DFT results

We ran r2SCAN meta-GGA on an H atom (of a hydroxyl; nearest O at 1.018 and 1.67 Å; its O has Ga at 1.93 Å (which has 4 O), In at 2.25 Å (5 O), Zn at 2.27 Å (4 O)) at interstitial H (charge -1; as a hydroxyl; nearest metals Zn at 2.4 Å, Ga at 2.5 Å, In at 2.6 Å, In at 2.7 Å and Zn at 3.0 Å) in amorphous InGaZnO4 (cooled at 3 K/ps) (remark: such values missed their lab check, which had only other elements; a learned potential made the glass; it may ionize in a larger cell; metals trap two of the electrons, and in HSE06 such forms are almost never as stable as charge +1; includes a lasting rearrangement of the glass) and found that its ²H NMR quadrupolar coupling parameter C_Q is 0.160 MHz and its electric field gradient asymmetry parameter is 0.05.